Computed values

With r2SCAN+rVV10, we obtain for La6P2NTe3 (space group C2/m) a minimum La–N interatomic distance of 2.73 angstrom, a minimum La–P interatomic distance of 2.95 angstrom and a minimum La–Te interatomic distance of 3.22 angstrom.
Calculations on GaCuKF₆ (space group P2₁/c, No. 14) with r2SCAN yield a minimum Ga–F interatomic distance of 1.85 angstrom, a minimum Cu–F interatomic distance of 1.88 angstrom and a minimum K–F interatomic distance of 2.80 angstrom.
With r2SCAN+rVV10, we obtain for C₁₂H₁₃NO₃RuSi (space group P-1, No. 2) a minimum H–C interatomic distance of 1.08 angstrom, a minimum C–O interatomic distance of 1.15 angstrom, a minimum N–C interatomic distance of 1.34 angstrom, a minimum Si–C interatomic distance of 1.84 angstrom and a minimum Ru–C interatomic distance of 1.86 angstrom.
With r2SCAN+rVV10, we obtain for PuLiKBr₅ (space group C2/c, No. 15) a minimum Li–Br interatomic distance of 2.48 angstrom, a minimum Pu–Br interatomic distance of 2.86 angstrom and a minimum K–Br interatomic distance of 3.22 angstrom.
With r2SCAN, we obtain for Bi₂GaIn₉ (space group P4/mmm, No. 123) a minimum In–Ga interatomic distance of 3.20 angstrom, a closest In–In contact distance of 3.20 angstrom and a minimum In–Bi interatomic distance of 3.34 angstrom.
Calculations on TbOAt (space group P4/nmm) with r2SCAN+rVV10 yield a minimum Tb–O interatomic distance of 2.26 angstrom and a minimum Tb–At interatomic distance of 3.44 angstrom.
Calculations on Au₄Mg₂YSr (space group R-3m, No. 166) with r2SCAN yield a minimum Mg–Au interatomic distance of 2.79 angstrom, a minimum Y–Au interatomic distance of 2.92 angstrom and a minimum Sr–Au interatomic distance of 3.30 angstrom.
With r2SCAN+rVV10, we obtain for Y4FeCl4 (space group C2/c) a minimum Y–Cl interatomic distance of 2.82 angstrom and a minimum Y–Fe interatomic distance of 2.84 angstrom.